First-principles data

When the reaction [C6H12BO2]* + MoCl5 → Cl* + [C6H12BO2]MoCl4* at a full inhibitor layer of pinacolborane (bound by HBpin → BC6H12O2* + ½ H2; 2.6 per nm²) on clean Mo(110) (1.54 nm² supercell) is calculated with rev-vdW-DF2//r2SCAN+rVV10 (remark: not checked against measurements; from a constrained structure, not a true saddle), the ETS − E(separated reactants) is 1.92 eV.
We ran r2SCAN+rVV10 on trimethylgallium, Ga(CH3)3, on bare Ni(111) (coverage 1.20 per nm², reacted: split into GaCH3 (on Ni) and 2 × CH3 (on Ni), 2 Ga-C bonds opened) and found that its net Bader charge of the original adsorbate species is -0.37 e, its Φ(with adsorbate) − Φ(without adsorbate) is -1.01 eV and its adsorbate spin magnetic moment from Hirshfeld partitioning (absolute value) is 0.07 Bohr magnetons.
When an O atom (bonded to 1 In and 2 Ga; 2.52 Å from the defect) at an O vacancy holding one H (charge -1; as H on metal; the missing O was bonded to 3 In and 1 Ga; nearest metals Ga at 2.0 Å, Ga at 2.2 Å, In at 2.3 Å, In at 2.3 Å and In at 2.9 Å) in amorphous-phase InGaZnO4 is calculated with r2SCAN (remark: such values missed their lab check; a learned potential made the glass; metals trap two of the electrons, and in HSE06 such forms are almost never as stable as charge +1; includes a lasting rearrangement of the glass), the ¹⁷O quadrupolar coupling constant C_Q is 6.61 MHz and the electric field gradient asymmetry parameter is 0.22.
We ran HSE06 ΔSCF on r2SCAN geometries on Be on a lattice site in diamond cubic silicon (#227) (charge -2, atom: Si with 1 Be at 2.21 Å and 3 Si at 2.36 Å, 2.2 Å from the defect) (remark: such values missed their lab check; one k-point can split like atoms by about 0.3 eV; the frozen core may make Si's shifts 10 to 20% too large) and found that its Si 2p core-electron binding energy shift (ΔCEBE) relative to the pristine lattice is -1.24 eV.
We ran HSE06 on amorphous indium zinc oxide (In:Zn = 1:2 in atomic ratio) with interstitial oxygen (at a site where it rests at charge 0 as a peroxide ion, with O bonded to Zn at 2.00 Å, Zn at 2.07 Å, In at 2.24 Å, and O bonded to In at 2.19 Å, In at 2.51 Å) (remark: a learned potential made the glass; not checked against measurements, and a related check on crystals missed; a single hole may be bound too weakly; one site in one model; a lower form of another sort isn't counted) and found that its effective electron correlation energy (U) is -1.48 eV.
When gaseous SnF4(CO)⁻ (doublet, in loosely held pieces, anion of: carbonyltetrafluorotin) is calculated with ωB97X-D3(BJ), the ZPVE is 0.337 eV, the smallest harmonic wavenumber is 19 cm-1 and the max. harmonic vib. freq. is 2229 cm-1.
When the isolated neutral Si–Re diatomic system (lowest state found, head-on (180° c.m. scattering), c.m. energies) is calculated with scalar-relativistic CCSD(T) (remark: not checked against measurements; lacks spin-orbit coupling, which matters here), the apsis of the collision at 1 eV is 1.738 angstrom, the apsis of the collision at 3 eV is 1.668 angstrom, the apsis of the collision at 10 eV is 1.517 angstrom and the apsis of the collision at 100 eV is 1.036 angstrom.
When a slab model of the tetragonal HfO2 (110) surface (P42/nmc, free-standing, 6 cation layers) (orientation given for a 3.6 × 3.6 × 5.2 Å bulk cell, excess oxygen bound as peroxide, 1 O per 26 Å² cell on each surface) is calculated with one-shot HSE06 on r2SCAN+rVV10 orbitals and geometries (remark: not checked against measurements; it may have no barrier to the lower form; only metastable), the surface energy γ (mean of both faces, relative to the crystal and free O2 at 0 K) is 1.9 J m-2 and the energy with respect to the bulk monoclinic (P21/c) phase and isolated O2 at 0 K is 667.9 meV per cation.
When the reaction aniline → NHPh* + H* (by N-H scission, opening one of the surface's Si-N bonds) on amorphous Si2N2O substrate exposing 1.7 NH2, 3.4 OH and 3.4 NH sites per square nanometer (1.18 nm² supercell, gas pressure 10 Pa) is calculated with transition-state theory on rev-vdW-DF2//r2SCAN+rVV10 (remark: this method missed its lab check on sticking probabilities; its edge-sharing tetrahedra may be unusually reactive; one patch of a glass that a learned potential made; the product can fall back, so it assumes a further step that takes 1 s; the slab has a lower form; with estimated vibrations), the log10 of the net rate per site in s⁻¹ at 150 °C, ignoring competing reactions is -10.8, the log10 of the net rate per site in s⁻¹ at 250 °C, ignoring competing reactions is -9.0, the log10 of the net rate per site in s⁻¹ at 350 °C, ignoring competing reactions is -8.8 and the log10 of the net rate per site in s⁻¹ at 450 °C, ignoring competing reactions is -9.5.
We ran transition-state theory on r2SCAN+rVV10 (no better than guessing on published processes) on the initial uptake of bis(ethylcyclopentadienyl)ruthenium after the inhibitor (dimethylamino)trimethylsilane (100 Pa; a full layer wherever it stays) on bare Ru(0001) versus α-cristobalite SiO2(101) with 4.9 single silanols per nm² (10 Pa precursor partial pressure) (remark: this method missed its lab check on sticking probabilities; first steps on ideal surfaces, not a film's selectivity; this approach missed its lab check on selectivity; uptake on Ru(0001) is rough; uptake on hydroxylated cristobalite may be too high) and found that its log10 of the uptake rate on Ru(0001) over that on hydroxylated cristobalite (150 °C) is 39.8, its log10 of the uptake rate on Ru(0001) over that on hydroxylated cristobalite (250 °C) is 32.4 and its log10 of the uptake rate on Ru(0001) over that on hydroxylated cristobalite (350 °C) is 27.4.
When an adlayer of Al(CH3) on Rh(111) (1.01 nm² cell) is calculated with rev-vdW-DF2 (remark: not checked against measurements), the average formation energy per adsorbate at a coverage of 1.0 nm⁻², relative to bulk Al and gas-phase CH4 and H2 is -1.35 eV, the average formation energy per adsorbate at a coverage of 4.0 nm⁻², relative to bulk Al and gas-phase CH4 and H2 is -1.47 eV, the average formation energy per adsorbate at a coverage of 6.0 nm⁻², relative to bulk Al and gas-phase CH4 and H2 is -1.48 eV, the average formation energy per adsorbate at a coverage of 7.0 nm⁻², relative to bulk Al and gas-phase CH4 and H2 is -1.48 eV, the average formation energy per adsorbate at a coverage of 7.9 nm⁻², relative to bulk Al and gas-phase CH4 and H2 is -1.44 eV and the average formation energy per adsorbate at a coverage of 8.9 nm⁻², relative to bulk Al and gas-phase CH4 and H2 is -1.35 eV.
When TiIrGe (#62) (relaxed using the r2SCAN functional, b the shortest axis and c the longest) is calculated with HSE06 + Boltzmann transport with a constant mean free path (remark: the same calculation in r2SCAN missed its lab check), the apparent carrier density 1/(e·abs(⟨RH⟩)) at 295 K is 17.9 ×10²² cm⁻³ and the ratio of Hall mobility to mean free path (in nm) at 295 K is 0.205 cm² V⁻¹ s⁻¹.
We ran optB88-vdW//rev-vdW-DF2 on the reaction Al(C2H5)2(EtCp)* → Al(C2H5)(EtCp)* + C2H5* on Al/Ni-terminated NiAl(110) (remark: the same calculation in rev-vdW-DF2 missed its lab check; the path may not begin at the reactant's pose) and found that its apparent activation barrier, referenced to the gas-phase reactant is -1.28 eV.
When the reaction MoF4* → MoF3* + F* on Mo/Si-terminated tetragonal MoSi2(110) is calculated with optB88-vdW//rev-vdW-DF2 (remark: the same calculation in rev-vdW-DF2 missed its lab check), the forward barrier Ea,fwd, referenced to the adsorbed reactant is 0.83 eV.
When a freestanding MgO thin film with (100) surfaces and 7 cation layers derived from the Fm-3m rocksalt structure (3×3 cell, bare, doped with 1 Ca for Mg per 79 Å² cell, dopants in the outermost cation layer) is calculated with LDA on r2SCAN+rVV10 geometries (remark: not checked against measurements), the solution energy (taking up rock-salt CaO and giving off rock-salt MgO) is -0.147 eV per Ca and the doping-induced change in the vacuum level difference (dopant-side surface minus opposite surface) is -0.38 eV.
We ran HISS on V_O containing one H in amorphous In_1Ga_3Zn_6O_x (24 sampled electron trap sites, EF at the CBM) (remark: a learned potential made the glass; not checked against measurements) and found that its fraction of sites with stable charge state +1 is 75 % and its fraction of sites with stable charge state -1 is 25 %.